Simulation summary

compound  space group  system  method  result
C15 CaPt2  -  Cu at the Pt position (Cu_Pt), 1 in 16  r2SCAN meta-GGA  lattice constant a 7.641 Å; mean distance from the doped site to its 6 nearest neighbours 2.634 Å; change in volume per atom -0.689 %
In1 Te1(010) slab  C2/m, No. 12  6.7 Å film  PBE+D3(BJ)  electron affinity 4.6 eV
Al2 O3  R3m, No. 160  Pb at the Al position (Pb_Al) (6-fold site), 1 in 14  r2SCAN meta-GGA  net spin moment of the cell 1 μB; largest spin moment on one atom 0.172 μB
In2Ga2AlSb5  C2  Si substituting for Ga (site 2 of 2), 1 in 6  r2SCAN meta-GGA  lattice constant a 6.323 Å; lattice constant b 31.57 Å; lattice constant c 4.503 Å; mean distance from the doped site to its 4 nearest neighbours 2.659 Å; change in volume per atom 0.500 %